Simulation summary

amorphous CaMgSi2O6 network, reaction Ca-O + HF → Ca-F + H-O of one molecule with one Ca-O bond, one typical bond of length 2.43 Å, attacked Ca linked to 7 O, leaving O linked to 1 Si and 3 Ca making 105°, 110° and 117° with the bond, molecule in place, unreacted; r2SCAN+rVV10 (remark: a learned potential made the glass; other bonds change too); distance between the attacked Ca and the leaving O 2.38 Å; distance between the attacked Ca and the F of the molecule 2.37 Å; distance between the attacking molecule's fluorine and the transferring hydrogen 1.21 Å; O(leaving)–H(transferred) distance 3.94 Å